Q: What does r2SCAN give for an O atom (bonded to 1 Ga and 2 Zn; to 1 Ga and 3 Zn without the defect; 3.63 Å from the defect) at interstitial H (charge -1; as a hydroxyl; nearest metals In at 2.5 Å, Ga at 2.6 Å, Ga at 2.7 Å, In at 2.8 Å and Ga at 2.9 Å) in amorphous InGaZnO4 (remark: not checked against measurements; a learned potential made the glass; metals trap two of the electrons, and in HSE06 such forms are almost never as stable as charge +1; without the cell's charged background, about 0.2 eV higher per unit of positive charge; with the core hole its sign may differ)?
A: The O 1s XPS binding energy shift (initial-state approximation) referenced to the mean of all O sites in the defect-free film is -0.38 eV and the defect-induced initial-state shift in the O 1s binding energy of the same atom is -0.83 eV.